DFT results

Within r²SCAN, oxygen interstitial near the heterointerface of an amorphous HfO₂ film on amorphous In₂O₃ (1.1 Å into the amorphous In2O3 from interface 2, bonded to 2 In + 1 O at charge +2, bonded to 1 Hf + 3 In at charge -2) (remark: one site in one model; the glass itself may hold the carrier; includes a wider rearrangement of the stack; the defect moves or rebonds away from this site; not converged with the cell's size; its depth differs with its charge; the same calculation in HSE06 missed its lab check) is found to have a Fermi level above the amorphous In₂O₃ VBM at which charge states +2 and 0 have equal formation energy of 0.81 eV.
gaseous Sn(MeCp)2 (name: bis(methylcyclopentadienyl)tin) was studied in ωB97M-V//ωB97X-D3(BJ), where its weight of C-centered 2p orbitals in the vertical-ionization hole orbital equals 96 % and its √⟨r²⟩ of the orbital emptied upon vertical ionization equals 2.8 Å.
a near-interface As dangling-bond trap with Al, Ga and In back bonds (one of each) for Al₂O₃ on As-terminated In₀.₅Ga₀.₅As(001) (1.0 Å into the In0.5Ga0.5As from interface 2, the lower As-terminated (001) face of In0.5Ga0.5As against Al2O3, total charge 0, reaction: As-H + HCl → As-Cl + H2) was studied in r²SCAN+rVV10 (remark: one path at one site in one model; an end point may not be fully relaxed; the path dips below its end; not checked against measurements), where its FS energy vs. lone neutral passivated center and HCl(g) equals 0.36 eV.
Within optB86b-vdW on r²SCAN geometries, dissolved Si in VN [P-6m2] (rich limits set by the pure elements or spontaneous vacancies, ignoring other compounds) (remark: the same calculation in r2SCAN missed its lab check; this route is in doubt) is found to have an activation energy for V-vacancy-mediated diffusion at equilibrium under V-rich conditions, referenced to the most stable site of 6.76 eV, an equilibrium activation energy for diffusion by the N vacancy mechanism, relative to its most stable site (V-rich limit) of 4.46 eV, an equilibrium activation energy for diffusion by the V vacancy mechanism, relative to its most stable site (N-rich limit) of 4.02 eV and an activation energy for N-vacancy-mediated diffusion at equilibrium under N-rich conditions, referenced to the most stable site of 12.66 eV.
The reaction O-H* + InMe3 → O-InMe2* + CH4 (first ligand exchange) on dried amorphous SiO2, with strained, exposed Si and 1.4 free OH per nm² (in-plane supercell area of 1.45 nm²) was studied in HSE06-D3(BJ)//r²SCAN+rVV10 (remark: r2SCAN+rVV10 missed its lab check on barriers; one patch of a glass that a learned potential made), where its saddle-point energy relative to the reactant asymptote equals -0.37 eV and its reverse energy barrier from the product state before desorption equals 1.47 eV.
MgAl₂O₄ [No. 227] (spinel structure, tensile strain along [110], other stress components free to relax) was studied in r²SCAN (remark: not checked against measurements; approximate; only a few wavevectors were tested), where its critical true stress σc (phonon instability occurs first) equals 24.9 GPa and its engineering strain at which the crystal first becomes unstable in tension equals 15.6 %.
Within r²SCAN, an O atom (bonded to 3 In and 1 Zn; 3.38 Å from the defect) at interstitial H (charge -1; as H on metal; nearest metals Zn at 1.6 Å, In at 2.3 Å, In at 2.6 Å, Zn at 3.7 Å and Ga at 3.7 Å) in amorphous 3:1:1 indium-gallium-zinc oxide (remark: not checked against measurements; a learned potential made the glass; usually not the lowest form at this charge; includes a lasting rearrangement of the glass; without the cell's charged background, about 0.2 eV higher per unit of positive charge; with the core hole its sign may differ) is found to have an O 1s BE shift (initial state only) vs. mean O BE of the defect-free film of 0.19 eV and a defect-induced initial-state shift in the O 1s binding energy of the same atom of -0.18 eV.
Within LAK on r²SCAN geometries, an O atom (bonded to 3 In and 1 Ga at 2.01 to 2.23 Å) in amorphous 2:1:2 indium-gallium-zinc oxide (quenched, defect-free, sample ID 6) (remark: such values missed their lab check; a learned potential made the glass) is found to have a ¹⁷O NMR quadrupolar coupling parameter C_Q of 1.78 MHz.
Within DD-RSH-CAM, an Al substitutional on La (Al_La) in cubic La₂O₃ [No. 206] (substitutional on Wyckoff letter d (multiplicity 24), surrounded by 6 oxygen atoms averaging 2.45 Å away) (remark: r2SCAN misplaces the host's 4f levels; the host's gap may be too wide) is found to have a (1-/2-) CTL above the VBM of 5.80 eV and a (1-/2-) CTL below the CBM of 0.41 eV.
Al on Ga's site next to Ca on Ga's site in beta-Ga2O3 [C2/m] (charge +1, spin 1, on the Ga site with 6 O at a mean 2.00 Å and the Ga site with 6 O at a mean 2.00 Å, about C1 symmetry, nucleus: Ca with 6 O at 2.12 to 2.31 Å, part of the defect, 2.31 Å from the atom with the most spin) was studied in HSE (remark: the sign means little, as η is near 1), where its calcium-43 NQCC equals 4.46 MHz and its quadrupole asymmetry parameter equals 0.91.
Within rev-vdW-DF2, the atomic B adsorbate on the Sc-terminated ScSi (010) facet (a, b, c with c < a < b, 1.7 atoms of B per nm², most favourable site) is found to have a B height above the topmost atoms of the clean surface of 1.11 Å, a nearest B–Si separation of 1.93 Å and a Bader effective charge of B of -1.67 e.
Within dielectric-dependent r²SCAN hybrid on r²SCAN geometries, Si-site Ga in the core of the 90° Si-core Shockley partial in SiC [No. 216] (Burgers vector 1/6⟨112⟩, line along ⟨110⟩, glide plane (111), core structure: glide set, with the double-period reconstruction, one defect per 12.3 Å of line) (remark: the same calculation in r2SCAN missed its lab check in Si) is found to have a defect–dislocation binding energy at midgap EF, q = +1 at the core and q = -1 in the bulk, positive for attraction of 1.01 eV.